| Formula | System | Theory | Remark | Arrhenius activation energy of molecular desorption at 250 °C [eV] | log10 of the first-order rate constant for molecular desorption in s⁻¹ at 150 °C | log10 of the first-order rate constant for molecular desorption in s⁻¹ at 250 °C | log10 of the first-order rate constant for molecular desorption in s⁻¹ at 350 °C |
|---|---|---|---|---|---|---|---|
| amorphous SiO<sub>2</sub> with 4.1×10¹⁴ OH/cm² | tetrakis(dimethylamido)zirconium adsorbed on a full inhibitor layer of acetic acid (bound by AcOH + OH* → C2H3O2* + H2O; 3.4 per nm²), 1.45 nm² cell | transition-state theory on optB88-vdW//r²SCAN+rVV10 | not checked against measurements; one patch of a glass that a learned potential made; the slab has a lower form; with estimated vibrations | 1.18 | 8.1 | 10.8 | 12.6 |